Compound, Symmetry, Case, Method, Remark, Result
amorphous Ga-Zn oxide (Ga:Zn = 1:1), -, "Zn atom (bonded to 4 O; 3.76 Å from the defect) at interstitial H (charge -1; as H on metal; nearest metals Zn at 1.6 Å, Zn at 2.0 Å, Zn at 3.2 Å, Ga at 3.2 Å and Zn at 3.5 Å)", r²SCAN, such values missed their lab check; a learned potential made the glass; usually not the lowest form at this charge, ⁶⁷Zn C_Q 20.6 MHz; asymmetry parameter η of the electric field gradient tensor 0.24
SiHCl3 adsorbed on Si-terminated tetragonal MoSi2(112) precovered with 3.6 (Cp) per nm², -, 1.65 nm² cell, optB88-vdW//rev-vdW-DF2, the same calculation in rev-vdW-DF2 missed its lab check on clean surfaces; the search may have missed a lower arrangement of the layer, energy of adsorption (negative = exothermic) -0.49 eV
"slab model of the orthorhombic Pca21 ZrO2 (001) surface (free-standing, 6 cation layers)", -, "polar axis along c, 1×2 supercell (53 Å²) with 2 OH⁻ adsorbed on the positive surface and 2 H⁺ on the negative surface, 2 Dy substituting for Zr and 1 oxygen vacancy, dopants in the outermost cation layer of the positive polar surface", LDA on r2SCAN+rVV10 geometries, the same calculation in r2SCAN+rVV10 missed its lab check; includes a lasting rearrangement of the host; the doped film is only metastable with the dopants in the middle; includes a rearrangement of a face with the dopants in the middle, "Dy segregation energy from the middle of the slab, negative values favourable -0.068 eV per Dy"
Si2N2O, Cmc21, "C on N's site next to P on Si's site, in its lowest form at each charge", DD-r2SCAN, not checked against measurements, "lowest eigenvalue of the elastic dipole tensor in charge state 0 (positive for lattice expansion) -4.4 eV; intermediate eigenvalue of the elastic dipole tensor in charge state 0 (positive for lattice expansion) -0.2 eV; elastic dipole tensor, max. principal value (q = 0, > 0 for expansion) 1.6 eV"
bare Pd(111), -, "ordered monolayer of the phosphonic acid C18H39O3P (R-PO(OH)2 → RPO3H* + ½ H2, R = octadecyl), 3.81 molecules per nm², 1 per cell", rev-vdW-DF2, this kind of calculation missed its lab check; r2SCAN+rVV10's magnetism here may be an artefact; such tilts were far too large, chain tilt with respect to the substrate normal 49 deg
"NbF5 + GeH2 → Nb(GeH2F)F4 (insertion, gas phase)", -, -, transition-state theory with Eckart tunneling on r2SCAN-D4//ωB97X-D3(BJ), "the same calculation in ωB97M-V missed its lab check on rates; in ωB97M-V at 300 °C it's limited by collisions, so only an upper bound; overstated, as the saddle lies below the reactants; may be far slower at low pressure", log10 of the high-pressure-limit rate constant (cm³ molecule⁻¹ s⁻¹) at 100 °C -9.5; log10 of the high-pressure-limit rate constant (cm³ molecule⁻¹ s⁻¹) at 200 °C -9.5; log10 of the high-pressure-limit rate constant (cm³ molecule⁻¹ s⁻¹) at 300 °C -9.4; log10 of the high-pressure-limit rate constant (cm³ molecule⁻¹ s⁻¹) at 400 °C -9.4
SiC, "P6_3mc, hexagonal", "6H, relaxed (pure) shear in the (0001)[1-100] system", GGA-PBEsol, the same calculation in r2SCAN missed its lab check, ideal shear strength (first maximum of the true stress) 27.4 GPa
Ni3Si, "Pm-3m, cubic", "Fe_Si defect, element-rich limits at μ_i = μ_i(pure element) or where a vacancy formation energy reaches zero, other compounds neglected", optB86b-vdW on r2SCAN geometries, not checked against measurements, "solution energy of Fe under Ni-rich conditions, relative to bulk Fe 0.10 eV; solution energy of Fe under Si-rich conditions, relative to bulk Fe 1.90 eV"
monoclinic HfO2, -, "(Sn_Hf–N_i) defect complex, charge +2, spin 1/2, about C1 symmetry, nucleus: O with 4 Hf at 2.08 to 2.25 Å, 2.41 Å from the atom with the most spin", HSE, -, p-projected spin magnetization within the atom's PAW sphere 0.015 electrons
diamond-cubic Ge, "Fd-3m, cubic", "Ru_Ge defect, at the measured lattice, charge -1, spin 1/2, about C3v symmetry, nucleus: Ru with 4 Ge at 2.34 to 2.37 Å, part of the defect and with the most spin", r2SCAN on HSE06 geometries, "transition-metal guests' couplings missed their lab check; sensitive to the k-mesh; rough, as it's sensitive to the k-mesh; the orbital term is left out, and may be large", isotropic hyperfine coupling constant a_iso for ruthenium-101 16.1 MHz; ¹⁰¹Ru anisotropic hyperfine constant b (A∥ = a + 2b) -20.5 MHz
the reaction CH* → C* + H* on Si-terminated tetragonal WSi2(112) precovered with 4.8 Cl per nm², -, 1.24 nm² cell, optB88-vdW//rev-vdW-DF2, not checked against measurements, "reaction energy relative to isolated adsorbed species, without coadsorbate interactions 1.23 eV"
amorphous In-Ga oxide (In:Ga = 1:5), -, "O atom (bonded to 2 Ga; 3.11 Å from the defect) at an O vacancy (charge +2; the missing O was bonded to 2 Ga; nearest metals Ga at 2.7 Å, Ga at 2.7 Å, Ga at 2.9 Å, Ga at 2.9 Å and Ga at 3.4 Å)", LAK on r2SCAN geometries, such values missed their lab check; a learned potential made the glass; includes a lasting rearrangement of the glass, C_Q (e²qQ/h) of ¹⁷O -5.84 MHz
amorphous oxide of In and Ga in the atomic ratio 1:2, -, "O atom (bonded to 3 Ga; 3.43 Å from the defect) at interstitial H (charge +1; as a hydroxyl; nearest metals Ga at 2.6 Å, Ga at 2.6 Å, Ga at 2.7 Å, Ga at 3.1 Å and In at 3.3 Å)", LAK on r2SCAN geometries, such values missed their lab check; a learned potential made the glass; includes a lasting rearrangement of the glass, C_Q (e²qQ/h) of ¹⁷O 5.62 MHz
amorphous In-Ga-Zn oxide (In:Ga:Zn = 3:2:1), -, "O atom (bonded to 2 Ga and 1 Zn; 3.22 Å from the defect) at an O vacancy (charge 0; the missing O was bonded to 1 In, 1 Ga and 1 Zn; nearest metals Zn at 1.5 Å, Ga at 1.7 Å, In at 2.5 Å, In at 3.1 Å and Ga at 3.4 Å)", r²SCAN, not checked against measurements; a learned potential made the glass; with the core hole its sign may differ, O 1s BE shift (initial state only) vs. mean O BE of the defect-free film -0.05 eV; initial-state O 1s core-level shift (CLS) from the same atom's binding energy in the pristine structure -0.18 eV
hydroxylated (-111) face of monoclinic-phase ZrO2 bearing 4.5 bridging OH groups per square nanometer, -, "Hf atom (bonded to 4 N, and to 2 O of the surface) of intact adsorbed Hf(NEtMe)4, adsorbate coverage of 0.75 per nm²", r2SCAN ΔSCF on r2SCAN+rVV10 geometries, "its lab check passed, but had no case like this; its calibration, in a metal, may not carry over; at best metastable, as a reacted form is lower; a bond of the surface opens; less sure for a transition metal in a compound", "Hf 4f7/2 core ionization energy (relative to the vacuum level of the surface with no adsorbate, calibrated using one experimental peak) 20.26 eV"
oxygen interstitial near the interface between orthorhombic Hf0.5Zr0.5O2(100) and amorphous SiO2, -, "0.2 Å into the orthorhombic Hf0.5Zr0.5O2 from interface 1, bonded to 1 Hf + 2 Zr at charge +1, bonded to 1 Hf + 2 Zr at charge -2", r²SCAN, one site in one model; shallow levels aren't counted; the defect moves or rebonds away from this site, favored charge state at E_F = E_V of orthorhombic Hf0.5Zr0.5O2 1 e; thermodynamically stable charge state at E_F = E_CBM of orthorhombic Hf0.5Zr0.5O2 -2 e
"NH2- and H-passivated Si(100)-2×1 (one of each per dimer, NH2 lining one side of the row and H the other)", -, "C atom (bonded to H, O and 2 C) of intact adsorbed AlMe2(OiPr), adsorbate coverage of 0.85 per nm²", r2SCAN ΔSCF on r2SCAN+rVV10 geometries, "its lab check passed, but had no case like this", "C 1s core ionization energy (relative to the vacuum level of the surface with no adsorbate, calibrated using one experimental peak) 290.07 eV"
hydroxylated anatase TiO2(001) surface (4.7 terminal OH/nm²), -, "surface Ti atom (bonded to 6 O; 1.5 Å below the adsorbate-free surface's top heavy atom) beside intact adsorbed SiH2Cl2, adsorbate coverage of 0.78 per nm²", HSE06 ΔSCF on r2SCAN+rVV10 geometries, "its lab check passed, but had no case like this; the real surface's full reconstruction is left out; partly dissociated, with a bond stretched by over 18%; less sure for a transition metal in a compound", Ti 2p3/2 CLS relative to the substrate component -0.20 eV
Al-doped monoclinic HfO2 (P21/c) with Al on 12.5% of cation sites and charge-compensating vacancies on 3.12% of O sites, -, "coherent with the (001) plane of the polar phase at -2% biaxial strain, in its own most stable orientation, one SQS supercell (Hf28Al4O62)", HSE06 on r2SCAN+rVV10 geometries, not checked against measurements; a more distorted form of the stress-free polar phase is lower, "top of the occupied states relative to that of the polar orthorhombic Pca2_1 film, anion-aligned -0.05 eV; lowest unoccupied level relative to that of the polar Pca21 film, aligned at the anions 0.10 eV"
0.25 ML O(hcp)/Ru(0001)-(2×2), -, "surface Ru atom (bonded to O and 9 Ru, and to N of the adsorbate; 1.0 Å below the adsorbate-free surface's top heavy atom; one of 2 alike) beside intact adsorbed Mo(NtBu)2(NMe2)2, adsorbate coverage of 0.57 per nm²", r2SCAN+rVV10, -, Ru-O bond distance 2.03 Å; min. Ru-Ru bond distance 2.52 Å; longest Ru-Ru bond distance 2.88 Å; interatomic distance of the Ru-N bond (substrate to adsorbate) 2.24 Å
hydroxylated (0001) surface of wurtzite ZnO with 5.6 bridging OH groups per nm², -, "surface Zn atom (bonded to 4 O; 1.3 Å below the adsorbate-free surface's top heavy atom; one of 2 alike) beside the adsorbed product of the step O-H* + ZnMe2 → O-ZnMe* + CH4, adsorbate coverage of 0.92 per nm²", r2SCAN on r2SCAN+rVV10 geometries, the slab has an unscreened polarization field; the product may have lower forms, "Bader atomic charge q(Zn) in the electronic ground state 1.27 e; Bader charge on Zn in the core-hole state, including the charge of the hole 1.82 e; range of initial-state Zn 2p3/2 core-level shifts among like atoms (max − min) 0.25 eV"
one Ru adatom at the triangular-microfaceted B step of the Ag(111) surface, -, -, GGA-PBEsol, "the same calculation in r2SCAN+rVV10 missed its lab check on metal adatoms; the adatom is metastable, as it's lower once it enters or rearranges the surface", "adsorption energy at the base of the step, with respect to an isolated atom (negative means binding) -4.148 eV"
Cl substituting for Cu at the Σ5 (310)[001] symmetric tilt grain boundary in θ-CuAl2, -, solute coverage 2.2 atoms/nm², LAK + Landauer transport, the same calculation in r2SCAN missed its lab check on pure metals' clean boundaries; may include another fault beside the boundary; the solute changed the boundary's structure; may not be converged, impurity-induced excess boundary resistance (resistance × area) 0.762 fΩ m²; specific resistance 1.29 fΩ m²; R̄ 53.8 %; ballistic Landauer conductance per unit area 0.4186 ×10¹⁵ S/m²
amorphous oxide of Ga and Zn in the atomic ratio 5:1, -, "O atom (neighbours Ga at 1.83 Å (which has 4 O), Ga at 1.93 Å (4 O), Ga at 2.13 Å (5 O), Zn at 2.24 Å (4 O)), defect-free, melt-quenched sample 1, broadened by 1 eV, energy scale aligned to the experimental peak of ZnO", r2SCAN with a full core hole, not checked against measurements; a learned potential made the glass, cross section at the 1st of 3 maxima in the O K-edge NEXAFS spectrum 1.51 Mb; O K-edge absorption cross section at the 2nd of 3 peaks 0.65 Mb; oxygen K-edge X-ray absorption cross section at peak 3 of 3 0.49 Mb
reaction Ir(EtCp)(chd)* + O* → Ir(cyclo[C(CH2CH2)CHCHCHCH])(chd)* + OH* on Ir(100), -, "chd: 1,3-cyclohexadiene", harmonic transition-state theory on rev-vdW-DF2, "this method missed its lab check on barriers; an adsorbed state has a lower form, perhaps behind a barrier", log10 of the forward reaction rate per site in s⁻¹ at unit coverages and 200 °C 2.3; log10 of the forward reaction rate per site in s⁻¹ at unit coverages and 300 °C 4.0; log10 of the forward reaction rate per site in s⁻¹ at unit coverages and 400 °C 5.3
the aqueous cleavage of the Si-O bond of Si(OH)3-OH by water, -, "6 further explicit waters, in pure water, associative path", PBE0-D3(BJ)/SMD//B3LYP-D4, this method missed its lab check, "ΔG_RC relative to isolated reactants (T = 25 °C) 0.0 kJ/mol; ΔG of the first intermediate (adduct) vs. separated reactants at 25 °C 67.4 kJ/mol; G(TS2, 2 H transfers) − G(separated reactants) at 25 °C 70.9 kJ/mol; ΔG(IM2) relative to isolated reactants (adduct, T = 25 °C) 55.2 kJ/mol; Gibbs free energy change from the isolated reactants to transition state 3 (silicon–oxygen bond scission) at 25 °C 56.0 kJ/mol; relative Gibbs energy of the post-reaction complex (25 °C, separated reactants as zero) 4.2 kJ/mol"
amorphous In-Ga-Zn-O (In:Ga:Zn = 4:1:1), -, "O atom (neighbours Ga at 1.82 Å (which has 4 O), In at 2.08 Å (5 O), In at 2.11 Å (4 O); 2.57 Å from the defect) at an O vacancy (charge 0; the missing O was bonded to 2 In and 1 Ga; nearest metals In at 1.3 Å, In at 1.9 Å, Ga at 2.6 Å, Zn at 3.1 Å and In at 3.9 Å), broadened by 1 eV, energy scale aligned to the experimental peak of ZnO", r2SCAN with a full core hole, such values missed their lab check; a learned potential made the glass, rising-edge energy at 0.25 Mb in the O K-edge absorption spectrum 531.79 eV; centroid energy of the O K-edge absorption spectrum between 528 and 548 eV 538.31 eV; O K-edge NEXAFS peak position (1st of 4) 532.8 eV; O K-edge XAS peak position (peak 2 of 4) 535.3 eV; O K-edge XANES peak position (peak 3 of 4) 536.9 eV; location of the 4th of 4 maxima in the O K-edge absorption cross-section 538.5 eV
the reaction Mo(CH2CHCH2)Cp(CO)2* → Mo(CH2CHCH2)(CO)2* + (Cp)* on Mo(110) precovered with 1.1 (Cp) per nm², -, 1.75 nm² cell, RPBE//rev-vdW-DF2, it may split as it lands; the saddle has no imaginary mode on a rigid slab; a lower path may have been missed; DFT didn't follow the whole path, activation barrier relative to the adsorbed reactant 2.40 eV
reaction LaCl2(NiPr2)(g) + e⁻ → LaCl(NiPr2)⁺(g) + Cl(g) + 2e⁻, -, -, B2GP-PLYP-D3(BJ)//ωB97X-D3(BJ), not checked against measurements, thermochemical threshold at 0 K 10.24 eV
reaction of Sn(OH)Cl3 with H2O to form Sn(OH)2Cl2 and HCl in the gas phase, -, -, ωB97X-D3(BJ), -, "new Sn–O bond length in the first product 1.93 Å; Mayer bond order of the new Sn-O bond in the first product 1.03; Hirshfeld partial charge on the Sn atom of the first product 0.70 e; H-Cl distance (new bond, second product) 1.28 Å; Mayer bond order of the second product's new hydrogen–chlorine bond 0.99"
the aqueous cleavage of the Si-Si bond of Si(SiH3)2F-SiH3 (a cluster model of silicon) by water (helped by H3PO4), -, "3 further explicit waters, etchant at 1 mol/L, associative path", r2SCAN-D4/SMD//B3LYP-D4, this method missed its lab check, "ΔG_RC relative to isolated reactants (T = 25 °C) 19.5 kJ/mol; first transition-state Gibbs energy referenced to infinitely separated reactants (silicon–oxygen bond formation and 2 hydrogen transfers, 25 °C) 80.6 kJ/mol; ΔG of the first intermediate (adduct) vs. separated reactants at 25 °C 57.9 kJ/mol; free energy of the second transition state (Si–Si bond breaking) with respect to the isolated reactants at 25 °C 107.8 kJ/mol; ΔG of the second intermediate vs. separated reactants (bond broken, new group bound to the center, 25 °C) 96.9 kJ/mol; free energy of the third transition state (2 hydrogen transfers) relative to the isolated reactants at 25 °C 91.8 kJ/mol"
Sb_W in a-Ta40W35Si25, -, avg. over sites, r²SCAN, not checked against measurements; a learned potential made the glass; only 1 site gave a value; sites were chosen for an easy hop of the host's atom, energy gained on bringing a W vacancy from far away to a neighbouring site 0.30 eV